We ran PET-OMAD-S (machine-learned potential) on Ga4PAsSb2 (Amm2, No. 38) and found that its bulk modulus K is 59 GPa.
We ran DFT (PBEsol) on silver zinc tin sulfide (Ag2ZnSnS4) (I-42m, No. 121) (-0.5% isotropic strain within the (110) plane) (remark: without LO-TO splitting) and found that its highest Γ-point phonon frequency is 331 cm⁻¹.
We ran DFT (r2SCAN) on indium gallium aluminum arsenide (In2GaAl2As5) (R3m, No. 160) and found that its E_form is -0.47 eV/atom.
We ran DFT (PBEsol) on Rb2CsPF6 (R3, No. 146) and found that its E_form is -2.49 eV/atom.